Computed values

Task: estimate the DFT-r2SCAN result for Sr(OH)Br (C2/m).
Answer: static dielectric constant 6.6

Task: estimate the r²SCAN and r²SCAN+rVV10 result for V2O5 (C2/m).
Answer: static dielectric constant 17.5
In the lab, V2O5 (Pmmn) shows a static permittivity of 13.8.

Q: What does r²SCAN and r²SCAN+rVV10 give for K5Te3 (I4/m)?
A: The static dielectric constant is 8.2.

Q: What does DFT-r2SCAN give for CaAlB3O7 (Cmme)?
A: The static dielectric constant is 11.1.

Q: What does r²SCAN and r²SCAN+rVV10 give for NH4CdCl3-type RbPbI3?
A: The static dielectric constant is 12.2.

Q: What does r²SCAN and r²SCAN+rVV10 give for Ba2Ag2Se3 (C2/m)?
A: The static dielectric constant is 13.6.

Q: What does DFT-r2SCAN give for c-ZrO2?
A: The static dielectric constant is 39.8.
As measured, ZrO2 (Fm-3m) has a static permittivity of 29.3 (cubic).

Q: What does DFT-r2SCAN give for Ce(AsO4)F (Pnma)?
A: The static dielectric constant is 16.7.